- Ba4TeSe3 in Pm-3m: DFT (PBEsol) formation enthalpy -2.0 eV atom⁻¹
- SrCaGa8 in Cmmm: DFT (PBEsol) formation enthalpy -0.4 eV atom⁻¹